DFT results

With rVV10, we obtain for YFCl$_{2}$ in P6$_{3}$/mmc a frequency of the lowest Γ-point optical mode (negative values denote imaginary frequencies) of 26.66 cm⁻¹.
With HSEsol, we obtain for ZrAuAl in P6$_{3}$/mmc a frequency of the lowest Γ-point optical mode (negative values denote imaginary frequencies) of -125.8 cm⁻¹.
Calculations on Al$_{3}$InAs$_{4}$ in P-43m with BLYP (remark: doubtful) yield an average ε$_{∞}$ of 11.61 and a direction-averaged n(0) of 3.407.
Calculations on Sc$_{2}$AlN$_{3}$ in Immm (under uniaxial strain of +3.6% in the [010] direction) with HSE06 yield a lattice parameter along the a axis of 3.043 Å, a b-axis lattice constant of 4.593 Å, a c lattice constant of 9.111 Å, a mass density of 4.145 g/cm^3, an average nearest-neighbor distance ⟨d$_{NN}$⟩ of 2.112 Å and a shortest Al nearest-neighbour distance of 2.073 Å.
With r²SCAN, we obtain for ScHOSe in P2$_{1}$/m an effective mass of electrons of 1.25 m_e.
Calculations on Hf$_{2}$ScCu$_{3}$Al$_{6}$ in C2/m with PET-MAD-S 1.6 (machine-learned potential) yield a bulk modulus B$_{0}$ of 104 GPa.
With PBEsol, we obtain for CoAuNi in I4mm (remark: without LO-TO splitting) a highest optical phonon frequency at Γ of 263 cm⁻¹.
With revM06, we obtain for GaAlSe$_{3}$ in R3c (same cell size and shape as GaAlS$_{3}$) a calculated VBM–CBM gap of 3.2 eV.
Calculations on weberite-type La3TaO7 in Cmcm (-0.5% uniaxial strain along [100]) with PBEsol yield a strain energy E$_{s}$ of 0.201 meV per atom and a tension-positive uniaxial stress of -0.873 GPa.
With HSE06, we obtain for La$_{2}$C in P-3m1 a DOS within ~0.2 eV of E$_{F}$ of 0.543 states/eV per atom and a mean Fermi speed of 4.134 10⁵ m/s.
Calculations on Fe$_{2}$Co$_{3}$Si in P-3m1 with SevenNet-l3i5 (machine-learned potential) yield a frequency of the lowest Γ-point optical mode (negative values denote imaginary frequencies) of 81.02 cm⁻¹.
With LAK, we obtain for Ga$_{2}$Al$_{2}$N$_{3}$As in P3m1 ((0001) plane strained biaxially by +1%) a DOS within ~0.2 eV of E$_{F}$ of 0.077 states/eV per atom.
With LDA, we obtain for Sn$_{2}$AsTe in R-3m a frequency of the lowest Γ-point optical mode (negative values denote imaginary frequencies) of 45.67 cm⁻¹.
Calculations on PbZnSe$_{2}$ in R3m with B1WC yield a calculated smallest direct gap of 1.854 eV.
Calculations on MgTi$_{5}$ in P-6m2 (under 15 GPa pressure) with PBEsol (remark: without LO-TO splitting) yield a highest optical phonon frequency at Γ of 337 cm⁻¹.
Calculations on LiSr$_{2}$AuO$_{4}$ in P4/mmm with PBEsol (remark: doubtful: two programs disagree under PBEsol) yield a hole effective mass (harmonic mean over directions) of 1.252 m_e.
Calculations on Cr$_{2}$Ir in Fd-3m with r²SCAN yield a DOS within ~0.2 eV of E$_{F}$ of 0.645 states/eV per atom.
Calculations on γ-FeSi$_{2}$ ((001) plane strained biaxially by +1.2%) with r²SCAN yield a mass density of 4.850 g/cm^3, an average nearest-neighbor distance ⟨d$_{NN}$⟩ of 2.319 Å, a shortest Si nearest-neighbour distance of 2.319 Å, a longest Si bond length in the first coordination shell of 2.319 Å and a relative change in the (001) interplanar spacing of -1.812 %. Experiment gives unstrained FeSi2 (β, Cmce) a density of 4.94 g/cm³ (X-ray).
Calculations on B2NP in P3m1 (+3% biaxial strain in the (10-10) plane) with r²SCAN yield a frequency of the lowest Γ-point optical mode (negative values denote imaginary frequencies) of 294.1 cm⁻¹.
Calculations on Ca$_{2}$CdZnTe$_{4}$ in I-4 with r²SCAN yield a ΔH$_{f}$ of -1.1 eV atom⁻¹.
Calculations on CsTlIn$_{2}$I$_{4}$ in P2/m (under uniaxial strain of +1% in the [010] direction) with PBEsol (remark: without LO-TO splitting) yield a highest optical phonon frequency at Γ of 82 cm⁻¹.
With HSE06, we obtain for tetragonal YSi$_{2}$ ([100] axis strained by +3%, remaining dimensions unchanged) (remark: without LO-TO splitting) a highest optical phonon frequency at Γ of 416 cm⁻¹.
Calculations on Rh$_{2}$Pd$_{3}$ in I4/mmm (same cell size and shape as Rh$_{2}$Ni$_{3}$) with SOGGA yield a calculated VBM–CBM gap of 0.0 eV.
With r2SCAN+SOC, we obtain for TaMo$_{3}$CN in Imm2 an average volume per atom of 12 A^3/atom.